Simulation summary

compound, system, method, remark, result
otherwise H-terminated 4H-SiC(11-20), "reaction PH3(g) → PH2* + H* (dissociative adsorption; PH2 goes to the Si atom and H to the C atom) at two bonded surface atoms (bare Si and bare C), 1.07 nm² surface cell", r2SCAN+rVV10, -, "ZPE shift of the forward reaction barrier, from the adsorbed state -0.10 eV; change in the transition-state energy on including ZPE, versus separated reactants 0.00 eV; ΔZPE_ads before reaction 0.10 eV; ZPE contribution to the overall reaction energy, from the separated reactants to the product 0.16 eV"
the reaction CH3CCH2* → CH3CCH* + H* on W(110), -, r2SCAN+rVV10//rev-vdW-DF2, the same calculation in rev-vdW-DF2 missed its lab check; the saddle is mainly another motion than the bond's breaking, Ea from the adsorbed reactant 0.02 eV